Computed values

Compound & System & Theory & Remark & Result \\
\hline
gas-phase reaction NbF5(PH3) → NbF5 + PH3 & - & a collision-limit estimate on ωB97M(2)//PBE0-D3(BJ) & not checked against measurements & log10 of an upper bound on the high-pressure rate constant in s⁻¹ (200 °C) 11.7; log10 of an upper bound on the high-pressure rate constant in s⁻¹ (300 °C) 12.7 \\
gas-phase reaction Ir(C5Me5)(C2H4)2 → Ir(C5Me5)(C2H4) + C2H4 & - & a collision-limit estimate on PBE0-D3(BJ) & not checked against measurements & log10 of an upper bound on the high-pressure rate constant in s⁻¹ (200 °C) -3.5; log10 of an upper bound on the high-pressure rate constant in s⁻¹ (300 °C) 0.4; log10 of an upper bound on the high-pressure rate constant in s⁻¹ (400 °C) 3.1 \\
gas-phase reaction Hf(NiPr2)(OMe)3 → Hf(OMe)3 + NiPr2 & - & a collision-limit estimate on ωB97M-V//PBE0-D3(BJ) & not checked against measurements & log10 of an upper bound on the high-pressure rate constant in s⁻¹ (200 °C) -19.9; log10 of an upper bound on the high-pressure rate constant in s⁻¹ (300 °C) -12.6; log10 of an upper bound on the high-pressure rate constant in s⁻¹ (400 °C) -7.5 \\
gas-phase reaction VCl3I → VCl3 + I & - & a collision-limit estimate on PBE0-D3(BJ) & not checked against measurements & log10 of an upper bound on the high-pressure rate constant in s⁻¹ (200 °C) -1.0; log10 of an upper bound on the high-pressure rate constant in s⁻¹ (300 °C) 2.1; log10 of an upper bound on the high-pressure rate constant in s⁻¹ (400 °C) 4.2 \\
gas-phase reaction Ge(NMe2)3(OiPr) → Ge(NMe2)2(OiPr) + NMe2 & - & a collision-limit estimate on ωB97M-V//PBE0-D3(BJ) & not checked against measurements & log10 of an upper bound on the high-pressure rate constant in s⁻¹ (200 °C) -13.5; log10 of an upper bound on the high-pressure rate constant in s⁻¹ (300 °C) -7.6; log10 of an upper bound on the high-pressure rate constant in s⁻¹ (400 °C) -3.4 \\
gas-phase reaction TeH(vinyl) → TeH + vinyl & - & a collision-limit estimate on ωB97M-V//PBE0-D3(BJ) & not checked against measurements; spin-orbit coupling is treated only roughly & log10 of an upper bound on the high-pressure rate constant in s⁻¹ (200 °C) -10.3; log10 of an upper bound on the high-pressure rate constant in s⁻¹ (300 °C) -5.5; log10 of an upper bound on the high-pressure rate constant in s⁻¹ (400 °C) -2.2 \\
gas-phase reaction SnCl2(OH)2 → SnCl2(OH) + OH & - & a collision-limit estimate on ωB97M-V//PBE0-D3(BJ) & not checked against measurements & log10 of an upper bound on the high-pressure rate constant in s⁻¹ (200 °C) -21.3; log10 of an upper bound on the high-pressure rate constant in s⁻¹ (300 °C) -14.4; log10 of an upper bound on the high-pressure rate constant in s⁻¹ (400 °C) -9.6 \\
gas-phase reaction Sn(OMe)4 → Sn(OMe)3 + OMe & - & a collision-limit estimate on ωB97M(2)//PBE0-D3(BJ) & not checked against measurements & log10 of an upper bound on the high-pressure rate constant in s⁻¹ (200 °C) -15.0; log10 of an upper bound on the high-pressure rate constant in s⁻¹ (300 °C) -9.0; log10 of an upper bound on the high-pressure rate constant in s⁻¹ (400 °C) -4.8 \\
gas-phase reaction AlCl2(SH) → AlCl2 + SH & - & a collision-limit estimate on PBE0-D3(BJ) & not checked against measurements & log10 of an upper bound on the high-pressure rate constant in s⁻¹ (200 °C) -24.3; log10 of an upper bound on the high-pressure rate constant in s⁻¹ (300 °C) -17.0; log10 of an upper bound on the high-pressure rate constant in s⁻¹ (400 °C) -11.9 \\
gas-phase reaction SiH2(OH2) → SiH2 + H2O & - & a collision-limit estimate on PBE0-D3(BJ) & not checked against measurements & log10 of an upper bound on the high-pressure rate constant in s⁻¹ (200 °C) 8.8; log10 of an upper bound on the high-pressure rate constant in s⁻¹ (300 °C) 10.1; log10 of an upper bound on the high-pressure rate constant in s⁻¹ (400 °C) 10.9 \\
the gas-phase reaction GeCl2(NMe2)2 → GeCl2(NMe2) + NMe2 & - & a collision-limit estimate on PBE0-D3(BJ) & not checked against measurements & log10 of an upper bound on the high-pressure rate constant in s⁻¹ (200 °C) -9.8; log10 of an upper bound on the high-pressure rate constant in s⁻¹ (300 °C) -4.5; log10 of an upper bound on the high-pressure rate constant in s⁻¹ (400 °C) -0.8 \\
gas-phase reaction V(OSiMe3)4 → V(OSiMe3)3 + OSiMe3 & - & a collision-limit estimate on r2SCAN-D4//PBE0-D3(BJ) & not checked against measurements & log10 of an upper bound on the high-pressure rate constant in s⁻¹ (200 °C) -24.6; log10 of an upper bound on the high-pressure rate constant in s⁻¹ (300 °C) -16.5; log10 of an upper bound on the high-pressure rate constant in s⁻¹ (400 °C) -10.8 \\
gas-phase reaction P(OH)3 → P(OH)2 + OH & - & a collision-limit estimate on PBE0-D3(BJ) & not checked against measurements & log10 of an upper bound on the high-pressure rate constant in s⁻¹ (200 °C) -28.2; log10 of an upper bound on the high-pressure rate constant in s⁻¹ (300 °C) -20.0; log10 of an upper bound on the high-pressure rate constant in s⁻¹ (400 °C) -14.3 \\
gas-phase reaction GeMe3 → GeMe2 + Me & - & a collision-limit estimate on CCSD(T)//PBE0-D3(BJ) & not checked against measurements; a structure keeps a stray imaginary mode & log10 of an upper bound on the high-pressure rate constant in s⁻¹ (200 °C) -4.1; log10 of an upper bound on the high-pressure rate constant in s⁻¹ (300 °C) -0.3; log10 of an upper bound on the high-pressure rate constant in s⁻¹ (400 °C) 2.3 \\
gas-phase reaction Zr(NMe2)3(OH) → Zr(NMe2)3 + OH & - & a collision-limit estimate on PBE0-D3(BJ) & not checked against measurements & log10 of an upper bound on the high-pressure rate constant in s⁻¹ (200 °C) -40.1; log10 of an upper bound on the high-pressure rate constant in s⁻¹ (300 °C) -30.3; log10 of an upper bound on the high-pressure rate constant in s⁻¹ (400 °C) -23.3 \\
the gas-phase reaction TiCl3(OPh) → TiCl3 + OPh & - & a collision-limit estimate on PBE0-D3(BJ) & not checked against measurements & log10 of an upper bound on the high-pressure rate constant in s⁻¹ (200 °C) -15.3; log10 of an upper bound on the high-pressure rate constant in s⁻¹ (300 °C) -9.4; log10 of an upper bound on the high-pressure rate constant in s⁻¹ (400 °C) -5.2 \\
the gas-phase reaction Ni(CO)3(thf) → Ni(CO)3 + THF & thf: tetrahydrofuran & a collision-limit estimate on r2SCAN-D4//PBE0-D3(BJ) & not checked against measurements; at the collision or kT/h limit & log10 of an upper bound on the high-pressure rate constant in s⁻¹ (400 °C) 13.1 \\
gas-phase reaction GaEt3(OH2) → GaEt3 + H2O & - & a collision-limit estimate on ωB97M-V//PBE0-D3(BJ) & not checked against measurements; at the collision or kT/h limit & log10 of an upper bound on the high-pressure rate constant in s⁻¹ (300 °C) 13.1 \\
gas-phase reaction WCl5(OH2) → WCl5 + H2O & - & a collision-limit estimate on PBE0-D3(BJ) & not checked against measurements; spin-orbit coupling is treated only roughly & log10 of an upper bound on the high-pressure rate constant in s⁻¹ (200 °C) 10.1; log10 of an upper bound on the high-pressure rate constant in s⁻¹ (300 °C) 11.1; log10 of an upper bound on the high-pressure rate constant in s⁻¹ (400 °C) 11.8 \\
gas-phase reaction In(vinyl)Cl2 → InCl2 + vinyl & - & a collision-limit estimate on PBE0-D3(BJ) & not checked against measurements & log10 of an upper bound on the high-pressure rate constant in s⁻¹ (200 °C) -11.8; log10 of an upper bound on the high-pressure rate constant in s⁻¹ (300 °C) -6.4; log10 of an upper bound on the high-pressure rate constant in s⁻¹ (400 °C) -2.7 \\
the gas-phase reaction InMe(OH)2 → In(OH)2 + Me & - & a collision-limit estimate on r2SCAN-D4//PBE0-D3(BJ) & not checked against measurements & log10 of an upper bound on the high-pressure rate constant in s⁻¹ (200 °C) -7.9; log10 of an upper bound on the high-pressure rate constant in s⁻¹ (300 °C) -3.4; log10 of an upper bound on the high-pressure rate constant in s⁻¹ (400 °C) -0.3 \\
gas-phase reaction SiCl2(thf) → SiCl2 + THF & thf: tetrahydrofuran & a collision-limit estimate on PBE0-D3(BJ) & not checked against measurements & log10 of an upper bound on the high-pressure rate constant in s⁻¹ (200 °C) 9.9; log10 of an upper bound on the high-pressure rate constant in s⁻¹ (300 °C) 11.4; log10 of an upper bound on the high-pressure rate constant in s⁻¹ (400 °C) 12.4 \\
the gas-phase reaction MoO(NEt2)4 → MoO(NEt2)3 + NEt2 & - & a collision-limit estimate on PBE0-D3(BJ) & not checked against measurements & log10 of an upper bound on the high-pressure rate constant in s⁻¹ (200 °C) 8.0; log10 of an upper bound on the high-pressure rate constant in s⁻¹ (300 °C) 10.4; log10 of an upper bound on the high-pressure rate constant in s⁻¹ (400 °C) 12.1 \\
gas-phase reaction RuH2(CO)4 → RuH2(CO)3 + CO & - & a collision-limit estimate on ωB97M-V//PBE0-D3(BJ) & not checked against measurements & log10 of an upper bound on the high-pressure rate constant in s⁻¹ (200 °C) 2.0; log10 of an upper bound on the high-pressure rate constant in s⁻¹ (300 °C) 4.9; log10 of an upper bound on the high-pressure rate constant in s⁻¹ (400 °C) 6.9 \\
gas-phase reaction [Mg(SiH3)2]2 → 2 Mg(SiH3)2 & - & a collision-limit estimate on CCSD(T)//PBE0-D3(BJ) & not checked against measurements & log10 of an upper bound on the high-pressure rate constant in s⁻¹ (200 °C) 8.9; log10 of an upper bound on the high-pressure rate constant in s⁻¹ (300 °C) 10.6; log10 of an upper bound on the high-pressure rate constant in s⁻¹ (400 °C) 11.8 \\
gas-phase reaction Sn(guan)2 → Sn(guan) + guan & guan: N,N'-diisopropyl-2-dimethylamidoguanidinato & a collision-limit estimate on PBE0-D3(BJ) & not checked against measurements & log10 of an upper bound on the high-pressure rate constant in s⁻¹ (200 °C) -9.1; log10 of an upper bound on the high-pressure rate constant in s⁻¹ (300 °C) -3.7; log10 of an upper bound on the high-pressure rate constant in s⁻¹ (400 °C) 0.2 \\
gas-phase reaction Mo(iBu)Cl5 → MoCl5 + iBu & - & a collision-limit estimate on r2SCAN-D4//PBE0-D3(BJ) & not checked against measurements; at the collision or kT/h limit & log10 of an upper bound on the high-pressure rate constant in s⁻¹ (200 °C) 13.0; log10 of an upper bound on the high-pressure rate constant in s⁻¹ (300 °C) 13.1 \\
the gas-phase reaction Si(OEt)4 → Si(OEt)3 + OEt & - & a collision-limit estimate on ωB97M-V//PBE0-D3(BJ) & not checked against measurements & log10 of an upper bound on the high-pressure rate constant in s⁻¹ (200 °C) -35.9; log10 of an upper bound on the high-pressure rate constant in s⁻¹ (300 °C) -25.8; log10 of an upper bound on the high-pressure rate constant in s⁻¹ (400 °C) -18.7 \\
the gas-phase reaction Hf(MeCp)H3 → Hf(MeCp)H2 + H & - & a collision-limit estimate on r2SCAN-D4//PBE0-D3(BJ) & not checked against measurements & log10 of an upper bound on the high-pressure rate constant in s⁻¹ (200 °C) -18.1; log10 of an upper bound on the high-pressure rate constant in s⁻¹ (300 °C) -11.9; log10 of an upper bound on the high-pressure rate constant in s⁻¹ (400 °C) -7.6 \\
gas-phase reaction CH2I2 → CH2I + I & - & a collision-limit estimate on PBE0-D3(BJ) & not checked against measurements & log10 of an upper bound on the high-pressure rate constant in s⁻¹ (200 °C) -5.8; log10 of an upper bound on the high-pressure rate constant in s⁻¹ (300 °C) -1.9; log10 of an upper bound on the high-pressure rate constant in s⁻¹ (400 °C) 0.9 \\
gas-phase reaction WEt5 → WEt4 + Et & - & a collision-limit estimate on ωB97M-V//PBE0-D3(BJ) & not checked against measurements & log10 of an upper bound on the high-pressure rate constant in s⁻¹ (200 °C) 3.4; log10 of an upper bound on the high-pressure rate constant in s⁻¹ (300 °C) 6.3; log10 of an upper bound on the high-pressure rate constant in s⁻¹ (400 °C) 8.3 \\
the gas-phase reaction BMe(OMe)2 → B(OMe)2 + Me & - & a collision-limit estimate on ωB97M-V//PBE0-D3(BJ) & not checked against measurements & log10 of an upper bound on the high-pressure rate constant in s⁻¹ (200 °C) -31.5; log10 of an upper bound on the high-pressure rate constant in s⁻¹ (300 °C) -22.7; log10 of an upper bound on the high-pressure rate constant in s⁻¹ (400 °C) -16.6 \\